PBEsol on HSE06 geometries run on monoclinic ZrO₂, Os dopant on a Zr site (Os_{Zr}), charge +3, spin 1/2, about C1 symmetry, nucleus: Zr with 7 O at 2.04 to 2.30 Å, 3.48 Å from the atom with the most spin (remark: hardly checked against measurements for such a metal; the isotropic part lacks core polarization) finished: axial ⁹¹Zr hyperfine coupling b (A∥ = a + 2b) = -2.48 MHz